DFT results

According to r2SCAN meta-GGA, NbMnFeSn [No. 216] has a wavelength (dip in reflectance) of 520 nm and a reflectance (dip in reflectance) of 46 %.
At the r2SCAN meta-GGA level, Sc$_{2}$TiRh$_{5}$B$_{2}$ [No. 127] shows a permittivity at 633 nm (ε1) of 8.0 and a permittivity at 633 nm (ε2) of 17.
According to r2SCAN meta-GGA, tantalum diarsenide [No. 12] has an interband ε2 (0.5 eV) of 17, an interband ε2 (0.75 eV) of 15, an interband ε2 (1 eV) of 15, an interband ε2 (1.25 eV) of 13, an interband ε2 (1.5 eV) of 13 and an interband ε2 (2 eV) of 15.
At the r2SCAN + SOC level, Ag$_{2}$BiO$_{3}$ [No. 34] shows a valence spin splitting of 0.00 meV, a conduction spin splitting of 45 meV and a conduction spin splitting coefficient α of 0.27 eV Å.
At the r2SCAN meta-GGA level, CsAgH$_{2}$ [No. 122] shows a mean Bader basin volume (Cs) of 34.8 Å³, a mean Bader basin volume (Ag) of 25.0 Å³ and a mean Bader basin volume (H) of 9.2 Å³.
According to r2SCAN meta-GGA, Mg$_{4}$IrCu [No. 97] has a unscreened plasma energy of free electrons of 2.83 eV, a least unscreened plasma energy over polarisations of 2.65 eV, a plasmonic quality −ε1/ε2 at 633 nm of 0.42, a sunlight absorbed by an opaque piece of 34 %, a daylight through a 10 nm film of 29 % and a mean interband ε2 from 800 to 2500 nm of 55.
At the r2SCAN+rVV10 level, RbKNbBr6 [P-31c] shows a theoretical band gap of 0.42 eV.
According to r2SCAN meta-GGA, KEr$_{2}$CuS$_{4}$ [No. 63] has a hole mass (along a) of 0.42 m_e, a hole mass (along c) of 1.4 m_e and a hole mass (along b) of 5.1 m_e.
At the r2SCAN meta-GGA level, FePd$_{5}$Au$_{4}$ [No. 123] shows a largest spin moment within a sphere of 3.44 μB.
At the r2SCAN meta-GGA level, Y$_{2}$GaSn [No. 38] shows an interband ε2 (3 eV) of 12 and an interband ε2 (5 eV) of 11.
According to r2SCAN meta-GGA, Ti$_{4}$CoSb$_{2}$ [No. 140] has a mean Bader basin volume (Ti) of 11.8 Å³, a mean Bader basin volume (Co) of 17.2 Å³ and a mean Bader basin volume (Sb) of 32.3 Å³.
At the r2SCAN+rVV10 level, Cu$_{3}$ReCl$_{2}$F$_{6}$ [No. 12] shows a states at Fermi level with spin-orbit coupling of 0.32 per eV per atom.